First-principles data

NaInW<sub>2</sub>O<sub>8</sub> (No. 13), mobile holes (h⁺) by r²SCAN + SOC → highest power factor over relaxation time (300 K) 11 ×10¹⁰ W/(m K² s), highest power factor over relaxation time (600 K) 15 ×10¹⁰ W/(m K² s), highest power factor over relaxation time (900 K) 16 ×10¹⁰ W/(m K² s)
AlGaAs<sub>2</sub>(100) [zincblende (110)] on Bi<sub>2</sub>In<sub>4</sub>S<sub>9</sub>(001) by r²SCAN+rVV10 with HSE06 band edges (remark: this method missed its lab check) → conduction offset (film less substrate) 0.69 eV